Simulation summary

- α-cristobalite SiO2(101) surface with 4.9 single silanol groups per nm², band of the Si-O stretch of OH bonded to Si (mixed with the wag of SiH2 bonded to N and O; the lower in wavenumber of 2 such; 2 modes per cell) at the reacting site after the step O-SiMe3* + SiH2(NEt2)2 → O-SiH2(NEt2)* + SiMe3(NEt2) (earlier: SiMe3(NMe2) binds at O-H and loses NMe2 as HNMe2), 1.6 nm² per periodic cell: r2SCAN+rVV10 (remark: such values missed their lab check in r2SCAN+rVV10; the product may have lower forms) harmonic wave number of the lowest-energy mode in the band 908 1/cm, maximum harmonic wavenumber among the band's modes 913 1/cm
- H interstitial in an amorphous In-Hf mixed oxide (In:Hf = 5:1 by moles of metal), per-site values, averaged: DFT-r2SCAN (remark: a learned potential made the glass; probably too shallow; leaves out levels buried in the valence band, so may be too shallow) filled H KS level vs. CBM, -1 charge state -1.24 eV
- uncovered AlN (10-10) crystal face, etch step CF4(g) → CF2 (on 1 N) + 2 F (each on 1 Al), with the surface's Al-N formed, and Al-N parted (CF4 breaking its C-F bond), A_cell = 0.93 nm²: transition-state theory on HSE06-D3(BJ)//r2SCAN+rVV10 (remark: not checked against measurements; a lower path may exist; crowded by its periodic images) log10 reaction rate (s⁻¹ per free site, from gas, 1 Torr, 25 °C) -17.0, log10 reaction rate (s⁻¹ per free site, from gas, 1 Torr, 250 °C) -8.2, log10 reaction rate (s⁻¹ per free site, from gas, 1 Torr, 600 °C) -3.2, log10 of the forward rate constant (s⁻¹) at 25 °C, starting from the adsorbed reactant -10.8, log10 of the forward rate constant (s⁻¹) at 250 °C, starting from the adsorbed reactant -0.4, log10 of the forward rate constant (s⁻¹) at 600 °C, starting from the adsorbed reactant 5.2
- amorphous In-Ga-Zn oxide (In:Ga:Zn = 3:1:2), metal with a share of the trapped electrons at an O vacancy (charge 0): LAK ΔSCF on r2SCAN geometries (remark: not checked against measurements; a learned potential made the glass; some sites include a lasting rearrangement of the glass) Ga 2p binding energy minus its mean value in the defect-free film (averaged over 6 Ga sites) -0.36 eV, minimum Ga 2p core-level binding-energy shift over 6 Ga sites (relative to the Ga mean in the defect-free film) -0.58 eV, Ga 2p binding energy minus its mean over Ga atoms in the defect-free film, highest of 6 sites where the atom in question is Ga -0.14 eV, Ga 2p ΔBE spread (1σ over the 6 selected sites that are Ga) 0.20 eV
- Si–Si bond oxidation by H2O2 in the presence of NH3 in water (Si(SiH3)3-SiH3 cluster model of Si), 1 mol dm⁻³ preassociated etchant, 3 further water molecules treated explicitly, oxidation in more than one elementary step: PBE0-D3(BJ)/SMD//B3LYP-D4 (remark: this method missed its lab check; the change with temperature is unreliable) decadic logarithm of the Eyring–Polanyi rate per bond in s⁻¹ at 80 °C with the pre-formed etchant complex at 1 mol dm⁻³ 1.2
- subsurface oxygen occupying an interstitial position in Pt(111), least tightly bound of 7 adsorbed O per cell (14.8 per nm²), incorporated at its most favorable site 2.15 to 4.3 Å into the slab, with the others kept on the surface: rev-vdW-DF2 (remark: this method missed its lab check on pure metals; metastable, as a structure with a displaced host atom lies lower; reference state: metastable, as a structure with a displaced host atom lies over 1 eV lower) energy relative to adsorbed O 0.27 eV
- molybdenum (space group Im-3m), ordered alloy formed by replacing 1 out of every 16 Mo atoms with Cd, uncharged Mo15Cd ordered cell, symmetry Pm-3m, pulled along [100] under uniaxial stress: DFT-r2SCAN (remark: not checked against measurements; earlier instabilities weren't tested) ideal strength in tension (first peak of the true stress vs. strain curve) 23.2 GPa, nominal tensile strain at the stress maximum 12.5 %, relative change in theoretical tensile strength σth vs. the pure host -26.4 %
- GaF3(01-12) at its sixfold site, reaction Ga* + 3 F* + 2 Hacac(g) → Ga vacancy + GaF(acac)2(g) + 2 HF(g) at a top Ga atom (originally bonded to 6 F), 2.01 nm² cell: rev-vdW-DF2//r2SCAN+rVV10 (remark: r2SCAN+rVV10 missed its lab check on which materials etch) overall reaction energy per atom removed 2.79 eV
- BAs (space group F-43m), C on B's site at the coherent twin boundary on (111), a rotation twin, charge +1, relative to its site in the bulk on the polar fault's lower-energy side: HSE06 on r2SCAN geometries (VASP) (remark: not checked against measurements; uncertain by about 0.005 eV from the potential step across the fault) site energy at 1.1 Å from the fault center toward the anion face (hexagonal stacking) 0.013 eV, E_seg (cubic stacking, 1.7 Å from the fault midplane toward the cation face) 0.049 eV
- a parallel bilayer of MoSi2N4 in AbBcBbA BcCaCcB stacking, at -2% biaxial strain, sites lettered from the bottom, anions in capitals: HSE06 on r2SCAN+rVV10 geometries (remark: not checked against measurements) computed E_gap 2.83 eV
- non-crystalline Ga-Zn oxide of metal composition Ga:Zn = 1:2, O atom (bonded to 2 Ga and 1 Zn at 1.87 to 2.04 Å), melt-quench model no. 3, without defects: DFT-r2SCAN (remark: such values missed their lab check; a learned potential made the glass) electric quadrupole coupling constant C_Q of the O-17 nucleus 4.58 MHz, asymmetry ηQ of the quadrupole coupling tensor 0.39
- one Cl atom on free-standing pristine monolayer 1H-WSe2, where it lands: r2SCAN+rVV10 out-of-plane distance from the sheet's midplane 4.14 angstrom, net Bader charge of chlorine -0.41 e, Cl magnetic moment integrated in the PAW sphere 0.38 Bohr magnetons, smallest separation between the guest chlorine and any selenium atom of the host sheet 2.58 angstrom, maximum atomic displacement in the sheet 0.06 angstrom, total spin magnetic moment 1 Bohr magnetons